Simulation summary

crystal, space group, functional, result
LiTi3O2N2, #139, "the learned potential PET-MAD, at its own relaxed structure and not DFT's", volume V from ML-potential-only geometry optimization 9.08 Å3/atom; formation energy of the structure optimised solely with a machine-learnt potential -2.363 eV per atom; ML-potential energy above competing phases at the potential's own optimised structure 65 meV atom⁻¹
KMnF6, #12, r2SCAN+U, V/N 13.8 Å3/atom
CsNbSe3, #186, r2SCAN+rVV10, net spin moment 0.00 μ_B/atom
SrHgIn3, #107, r2SCAN, net spin moment 0.00 μ_B/atom
Lu3SnB, #221, r2SCAN, V/N 22.9 Å3/atom
EuIrGe, #62, PBE, largest site-resolved magnetic moment 6.57 μB; saturation magnetization 0.00 T; magnitude of the spin polarisation P at the Fermi energy 0.0 %; energy of the lowest non-ferromagnetic order relative to the ferromagnetic state -1 meV per magnetic atom
KAsO3, Pbcn, r2SCAN, net spin moment 0.00 μ_B/atom
NaNi3TlS2, #166, r2SCAN+rVV10, V/N 17.5 Å3/atom
AgCoTiS4, #74, r2SCAN, enthalpy of formation -0.80 eV per atom
TlCuP2S6, #146, r2SCAN+rVV10, calculated bandgap energy 0.91 eV
Li4Mg2P2Te, #156, a learned potential, ΔE from this crystal to the lowest-energy alternative found by structure search (both optimized with a machine-learned interatomic potential) -12 meV atom⁻¹
Li2Co3Mn5Se10, #21, r2SCAN, enthalpy of formation -0.75 eV per atom